Calculated properties

[DFT (PBEsol)] strontium oxide (SrO), thin (001)-oriented layer, about 13 Å thick, with Mn for the outermost Sr: maximum spin magnetic moment on a single atom = 4.460 μB